Within r2SCAN, Cd₂Cu₅S₇ (cadmium copper sulfide) (#160) is found to have a heat of formation of -0.35 eV/atom.